Crystal; Space group; Case; Theory; Result
nickel monosilicide (NiSi); No. 62; bound Cl–vacancy pair, with the vacancy on the Ni site,, Cl with 5 Ni and 1 Si neighbors, one Si leaving its site to form the antisite Si_Ni; r²SCAN; "shortest Cl-Ni distance 2.22 Å; shortest Cl-Si distance 2.76 Å; distance of Cl from the nearest ideal Si site (a vacated one) 0.36 Å"
Σ5 (310)[001] symmetric tilt GB in CsCl-type NiAl with Cl on Ni sites; -; with 1.29 solute atoms per square nanometre; r²SCAN; "shortest Cl-Ni distance 2.17 Å; shortest Cl-Al distance 2.37 Å; expansion normal to the boundary, relative to the clean one 0.08 Å"